ZrTl2Ga (I4/mmm)
functional: DFT (PBEsol)
density of states within about 0.2 eV of the Fermi energy: 0.340 states/eV per atom
mean Fermi velocity ⟨vF⟩: 6.876 10⁵ m/s